First-principles data

DFT-r2SCAN gives a Sr2AgZn7(001) slab (P-4m2) (Zn-terminated, with AgZn beneath) a work function Φ of 4.04 eV.

DFT-r2SCAN gives a Pt2CuZn(001) slab (I4/mmm) (CuZn-terminated, with 2 Pt beneath) a work function Φ of 4.06 eV.

DFT-r2SCAN gives a δ-Ni2Al3(10-10) slab (terminated by a half-occupied layer of Al, with NiAl beneath) a work function Φ of 4.20 eV.

DFT-r2SCAN predicts that an antiperovskite Mn3SnN(111) slab (terminated by a half-occupied layer of N, with Mn3Sn beneath) has a work function Φ of 4.58 eV.

DFT-r2SCAN gives a Sc2Rh2Ga3(001) slab (C2/m) (Ga-terminated, with Sc beneath) a work function Φ of 4.15 eV.

DFT-r2SCAN predicts that the (11-20) surface of Sr6Nb7O21 (R-3) (ending in NbO over 2 O) has a work function Φ of 3.89 eV.

DFT-r2SCAN gives a Cu13Ge3MoS16(110) slab (P-43n) (Cu3GeS4-terminated, with Cu3GeS4 and Cu4MoS4 beneath) a work function Φ of 5.38 eV.

DFT-r2SCAN predicts that the (101) surface of SrCo2As2 (I4/mmm) (ending in As over Co) has a work function Φ of 4.37 eV.

DFT-r2SCAN gives a Fe5SiB2(001) slab (I4/mcm) (terminated by 2 Fe, with FeB2 beneath) a work function Φ of 4.18 eV.

DFT-r2SCAN gives a TbCoC2(011) slab (Amm2) (Tb-terminated, with C beneath) a work function Φ of 2.15 eV.

DFT-r2SCAN gives the (100) surface of Ni7Ir (Fm-3m) (ending in Ni3Ir over 4 Ni) a work function Φ of 5.08 eV.

DFT-r2SCAN gives a BaNi9P5(0001) slab (P63/mmc) (P-terminated, with 3 Ni beneath) a work function Φ of 4.97 eV.